Simulation summary

Crystal; Symmetry; System; Method; Remark; Heat of formation [eV per atom]
Hf₂SnSiO₈; Pm; -; DFT (PBEsol); -; -2.9
PbSrSn2O6; P4/mmm; -; DFT (r2SCAN); -; -2.0
InGaNSb; P3m1; -; optB86b-vdW; doubtful: it includes the strain energy of another functional's geometry; 0.0
HgSiN₂; P6̄m2; -; vdW-DF; -; 0.9
Sc₂CaHfO₆; R3; -; DFT (PBEsol); doubtful: it includes the strain energy of another functional's geometry; -3.5
Mn5B2Si; I4/mcm; -; DFT (PBE); -; -0.4
GaSc₇N₈; Pmm2; -; SevenNet-0 (machine-learned potential); -; -1.5
Sc₄In₃N₇; R3̄m; R3̄m-type order, 14% pairs of dissimilar atoms; DFT (PBE); -; -0.9